Computed values

| Compound | Space group | System | Theory | Remark | κ$_{ph}$ at T = 200 K [W/m-K] | κ$_{ph}$ at T = 400 K [W/m-K] | κ$_{ph}$ at T = 600 K [W/m-K] |
|---|---|---|---|---|---|---|---|
| alpha-gallium oxide | - | $\mathrm{Al_{Ga}}$ defect, defect charge q = 0, n$_{def}$ = 1 × 10^20 cm^-3, orientation-averaged | PBEsol (partly with r²SCAN force constants) + T-matrix and Boltzmann transport | the same calculation in r2SCAN missed its lab check | 25.1 | 10.7 | 6.97 |
| 3C-silicon carbide | - | $\mathrm{Ir_{C}}$ defect, q = +1, defect density 1×10²⁰ cm⁻³, without phonon-carrier scattering | r²SCAN + T-matrix and Boltzmann transport | this method missed its lab check on dopants that give free carriers; the defect's scattering is probably a little low | 195 | 141 | 109 |
| bromellite (beryllium oxide) | - | $\mathrm{H_{i}}$ defect, direction-averaged, q = +1, n$_{def}$ = 1e20 cm⁻³, carrier-phonon scattering not included | PBEsol (partly with r²SCAN force constants) + T-matrix and Boltzmann transport | the same calculation in r2SCAN missed its lab check on dopants that give free carriers; the defect's scattering is probably a little low; rough, as an atom is too loosely held to be harmonic | 241 | 139 | 98.3 |
| cubic diamond (carbon) | - | $\mathrm{Pd_{C}}$ defect, q = +2, defect density 1×10²⁰ cm⁻³, without phonon-carrier scattering | PBEsol (partly with r²SCAN force constants) + T-matrix and Boltzmann transport | the same calculation in r2SCAN missed its lab check on dopants that give free carriers; from a small supercell, whose images affect the defect strongly | 716 | 491 | 426 |
| ZnInGaO4 | R3m | B on Ga's site, ordered model, neutral, 1e20 defects/cm³, averaged over directions | r²SCAN + T-matrix and Boltzmann transport | this method missed its lab check; the real, disordered material conducts heat much less well | 33.2 | 15.0 | 9.86 |
| wurtzite GaN | P63mc | As on N's site, charge +1, 1 unpaired electron, no free-carrier scattering, 1e20 defects/cm³, averaged over directions | HSE06 (partly with r²SCAN force constants) + T-matrix and Boltzmann transport | the same calculation in r2SCAN missed its lab check on dopants that give free carriers; the defect's scattering is probably a little low; leaves out scattering by the defect's spin or reorientation; rough, as its electronic state depends on the k-points | 104 | 64.3 | 49.1 |
| zinc blende indium phosphide | - | $\mathrm{Mg_{i}}$ defect, q = +2, defect density 1×10²⁰ cm⁻³, without phonon-carrier scattering | PBEsol (partly with r²SCAN force constants) + T-matrix and Boltzmann transport | the same calculation in r2SCAN missed its lab check on dopants that give free carriers; the defect's scattering is probably a little low | 37.6 | 19.8 | 13.0 |
| diamond-cubic germanium | - | $\mathrm{P_{i}}$ defect, q = +1, defect density 1×10²⁰ cm⁻³, without phonon-carrier scattering | HSE06 (partly with r²SCAN force constants) + T-matrix and Boltzmann transport | the same calculation in r2SCAN missed its lab check on dopants that give free carriers; from a small supercell, whose images affect the defect strongly | 29.2 | 19.4 | 14.8 |